Computed values

According to MACE-MPA-0+D3(BJ) (machine-learned potential), KGaGeO4 [P63] has an energy of formation of -2.04 eV/atom. At the DFT (PBEsol) level, InGa2AlO6 [R3] shows an energy of formation of -2.15 eV/atom. At the PBE+U level, Fe3V2O8 [Cmce] shows an energy of formation of -2.03 eV/atom. At the LAK level, post-perovskite CaRuO3 (remark: doubtful: it includes the strain energy of another functional's geometry) shows an energy of formation of -2.11 eV/atom. According to DFT (PBEsol), WSiC2 [R3m] has an energy of formation of 0.30 eV/atom. At the DFT (LDA) level, WHfS3Se [P3m1] (remark: doubtful: it includes the strain energy of another functional's geometry) shows an energy of formation of -1.07 eV/atom. At the rev-vdW-DF2 level, HgGeS2 [P-6m2] (remark: doubtful: the cell's symmetry or starting geometry may have kept it from a lower structure) shows an energy of formation of 0.01 eV/atom. According to DFT (r2SCAN), HgCd3S3Te [Cm] has an energy of formation of -0.60 eV/atom. At the LAK level, LiGaSiO4 [C2/m] (remark: doubtful: it includes the strain energy of another functional's geometry) shows an energy of formation of -2.55 eV/atom. At the DFT (r2SCAN) level, ordered ZnSe0.5Te0.5 [P3m1] (remark: doubtful: it includes the strain energy of another functional's geometry) shows an energy of formation of -0.67 eV/atom. According to PET-OMat-S+D3(BJ) (machine-learned potential), ScSb3Se3Te3 [R3m] has an energy of formation of -0.46 eV/atom. At the DFT (PBE) level, Li7TaS6 [R3] (remark: doubtful: it includes the strain energy of another functional's geometry) shows an energy of formation of -1.22 eV/atom. At the PET-OMAD-S (machine-learned potential) level, YSc3Al3N7 [R3m] shows an energy of formation of -1.64 eV/atom. According to PET-OMat-S (machine-learned potential), Cr3TaNb2C6 [P-6] has an energy of formation of 0.13 eV/atom. At the DFT (LDA) level, zircon-type YPO4 shows an energy of formation of -3.36 eV/atom. According to DFT (PBE), VCo2Si [Fm-3m] has an energy of formation of -0.44 eV/atom. At the DFT (LDA) level, Cd5ZnO6 [P-3m1] shows an energy of formation of -1.20 eV/atom. At the MACE-MPA-0 (machine-learned potential) level, GaY2N3 [P3m1] shows an energy of formation of -1.08 eV/atom. According to rev-vdW-DF2, TlGaCl2Br2 [C2/m] has an energy of formation of -1.06 eV/atom. According to PW91, BaPbTi2O6 [P4mm] (remark: doubtful: it includes the strain energy of another functional's geometry) has an energy of formation of -2.71 eV/atom. At the MACE-MPA-0 (machine-learned potential) level, ordered Sn0.25Si0.75O2 [R3m] shows an energy of formation of -2.50 eV/atom. At the DFT (PBE) level, InGaAl2N4 [P-4m2] (remark: doubtful) shows an energy of formation of -0.71 eV/atom. At the DFT (r2SCAN) level, GeCS4 [I-4] shows an energy of formation of 0.06 eV/atom. At the DFT (LDA) level, Cu2InGaO4 [Imm2] (remark: doubtful: it includes the strain energy of another functional's geometry) shows an energy of formation of -1.48 eV/atom. At the MACE-MPA-0 (machine-learned potential) level, PbTi2ZrO6 [P4/mmm] shows an energy of formation of -2.54 eV/atom. At the DFT (PBEsol) level, ordered Zr0.5Ti0.5Si [Cmmm] (remark: doubtful: it includes the strain energy of another functional's geometry) shows an energy of formation of -0.60 eV/atom. According to rev-vdW-DF2, TaWMo2Te8 [P3m1] has an energy of formation of -0.21 eV/atom. At the DFT (PBEsol) level, CoCuAl5 [Cm] shows an energy of formation of -0.13 eV/atom. At the PET-OMat-S (machine-learned potential) level, SnSi5 [C2/m] shows an energy of formation of 0.08 eV/atom. According to DFT (PBE), NiZnInAs [P3m1] has an energy of formation of -0.12 eV/atom. According to DFT (PBEsol), ZnHfSi2O7 [C2] has an energy of formation of -2.77 eV/atom. At the DFT (LDA) level, PbHgS2 [Amm2] (remark: doubtful: it includes the strain energy of another functional's geometry) shows an energy of formation of -0.26 eV/atom.